At the rSCAN level, CoSi in P63/mmc (remark: doubtful: it includes the strain energy of another functional's geometry) shows a ΔE (vs. P213 phase) of 253.4 meV atom⁻¹.
According to DFT-PBE, CsCl-type RuSi in Pm-3m has a ΔE (vs. P213 phase) of 8.17 meV atom⁻¹.
According to DFT (r2SCAN), NiSi in P63/mmc (wurtzite starting geometry) (remark: doubtful: it includes the strain energy of another functional's geometry) has a ΔE (vs. P213 phase) of 392.5 meV atom⁻¹.
According to DFT (LDA), MnSi in Pm-3m (remark: doubtful: it includes the strain energy of another functional's geometry) has a ΔE (vs. P213 phase) of 87.40 meV atom⁻¹.
At the r2SCAN+rVV10 level, CoGe in Pm-3m (remark: doubtful: it includes the strain energy of another functional's geometry) shows a ΔE (vs. P213 phase) of 134.1 meV atom⁻¹.